Calculated properties

crystal	symmetry	functional	result
Zr2CAs	P63/mmc	r²SCAN	mean atoms-in-molecules (AIM) charge on Zr 1.81 e; mean atoms-in-molecules (AIM) charge on C -2.16 e; mean atoms-in-molecules (AIM) charge on As -1.46 e
vacancy-ordered double perovskite Rb2TeBr6	-	r2SCAN+rVV10	mean atoms-in-molecules (AIM) charge on Rb 0.88 e; mean atoms-in-molecules (AIM) charge on Te 1.42 e; mean atoms-in-molecules (AIM) charge on Br -0.53 e
Cu5Ga intermetallic	#155	r²SCAN	mean atoms-in-molecules (AIM) charge on Cu -0.05 e; mean atoms-in-molecules (AIM) charge on Ga 0.25 e
Sr2MnRh2 intermetallic	#71	r²SCAN	mean atoms-in-molecules (AIM) charge on Sr 1.25 e; mean atoms-in-molecules (AIM) charge on Mn 0.29 e; mean atoms-in-molecules (AIM) charge on Rh -1.39 e